HSE06 hybrid DFT run on HfFeCo₄ (space group F4̄3m, #216), Ni_{Co} defect, 1 in 16 (remark: doubtful: the cells may be in different spin or electronic states, so their differences needn't come from the stated change) finished: substitutional energy = -0.65 eV
r2SCAN meta-GGA run on YRu₆P₄ (space group P6̄m2, #187), neutral V_{P} defect (6-fold site), 33-atom cell (remark: doubtful: the average over energy may be far from the value at the Fermi level itself, and can even change the other way) finished: density of states N(E) averaged over approximately E_F ± 0.4 eV = 0.546 states/eV per atom
r2SCAN meta-GGA run on Ca₂Au₆Sb, slab cut parallel to the (101̄0) plane, about 11 Å thick (on the ordered crystal's own axes) finished: E_vac − E_F = 3.85 eV
PBEsol+DMFT run on Pt₅PdCo₆ (space group Immm, #71) finished: maximum long-time d-shell magnetic moment in the paramagnetic phase = 1.533 μ_B, maximum instantaneous local moment of a d shell = 1.890 μ_B, effective mass enhancement = 3.725
DD-r2SCANH run on NaICl₂ (space group R3̄m, #166), neutral I_{Na} defect, 28-atom cell (remark: doubtful) finished: theoretical width of the largest electronic gap close to E_F = 1.959 eV, theoretical ε(lowest unoccupied) − ε(highest occupied) = 1.959 eV
DFT (PBEsol) run on ScZrRu2 (space group Fm-3m), (110) surface, 4.5 Å film finished: E_vac − E_F = 4.16 eV
mBJ run on magnesium sesquicarbide (space group C2/m, #12), P_{C} defect (5-fold site), 1 in 24 finished: theoretical width of the largest electronic gap close to E_F = 1.006 eV, theoretical ε(lowest unoccupied) − ε(highest occupied) = 0.000 eV
OFR2 run on CdZnTe₂ (space group R3m, #160), Al_{Zn} defect, 1 in 7 finished: theoretical width of the largest electronic gap close to E_F = 0.833 eV, theoretical ε(lowest unoccupied) − ε(highest occupied) = 0.000 eV
EAM (force field) run on Ti₂PtAl₃ (space group P6₃/mmc, #194) (remark: doubtful: it relaxed to a cell whose proportions differ from the given one's by over 8%) finished: K_0 = 99 GPa
r2SCAN meta-GGA run on AuAgC₄N₄ (space group P2/c, #13), As_{N} defect (site 2 of 2), 1 in 16 finished: substitutional energy = 2.15 eV
MS-PBEl run on RuPt(112̄0) surface (space group R3̄m, #166), 5.4 Å film (remark: doubtful: it includes the strain energy of another functional's geometry) finished: surface formation energy = 2.57 J/m^2
HSE06 hybrid DFT run on TiAg₂Al₉ (space group P4/mmm, #123) finished: density of states N(E) averaged over approximately E_F ± 0.4 eV = 0.339 states/eV per atom
HSE06 hybrid DFT run on SrTcO₃, slab cut parallel to the (110) plane, about 10 Å thick (on the ordered crystal's own axes), with S for the outermost O finished: ionization potential = 4.96 eV
r2SCAN meta-GGA run on Ti₂TaNbC₄ (space group Pmm2, #25) finished: lattice parameter a = 3.116 Å, unit cell dimension b = 4.409 Å, c-axis length = 6.220 Å
MS-B86bl run on Mg₅Zn₃Se₈ (space group Cmm2, #35), Bi_{Zn} defect (site 2 of 2), 1 in 6 finished: net spin magnetisation per cell = 1 μ_B, largest atomic spin magnetic moment = 0.298 μ_B
rev-vdW-DF2 run on Sn₂PtSe₆ (space group C2/m, #12) finished: atomic volume = 24.3 Å3/atom